Simulation summary

According to LAK on r²SCAN geometries, an O atom (bonded to 1 Ga and 2 Zn at 1.81 to 2.10 Å) in a-GaZnO (Ga:Zn = 1:2) (pristine, quenched model 4) (remark: such values missed their lab check; a learned potential made the glass) has an electric quadrupole coupling constant C_Q of the O-17 nucleus of -2.57 MHz.
According to r²SCAN on HSE06 geometries, a hafnium–nitrogen defect pair (Hf<sub>Zr</sub>–N<sub>O</sub>) in monoclinic zirconium dioxide (S = 1/2 center of charge +2 and roughly C1 symmetry, on the O site coordinated by 3 Zr at 2.09 Å on average) has a net unpaired spin on all hafnium atoms combined of -0.01 electrons, a net unpaired spin on all nitrogen atoms combined of 0.76 electrons, a net unpaired spin on all oxygen atoms combined of 0.23 electrons and a net unpaired spin on all zirconium atoms combined of 0.01 electrons.